{"compound": "CoV11", "space_group": "Immm, No. 71", "method": "PET-OMat-S (machine-learned potential)", "shear modulus (Hill average) [GPa]": 30.12, "Young's modulus (Hill average) [GPa]": 85.58, "Poisson's ratio (Hill average)": 0.421, "longitudinal speed of sound in a polycrystal [km/s]": 5.803, "transverse speed of sound in a polycrystal [km/s]": 2.146, "elastic Debye temperature [K]": 307.6}
{"compound": "aluminum monosulfide (AlS)", "space_group": "Pnnm, No. 58", "method": "PBEsol", "shear modulus (Hill average) [GPa]": 15.83, "Young's modulus (Hill average) [GPa]": 40.42, "Poisson's ratio (Hill average)": 0.276, "longitudinal speed of sound in a polycrystal [km/s]": 4.857, "transverse speed of sound in a polycrystal [km/s]": 2.700, "elastic Debye temperature [K]": 316.8}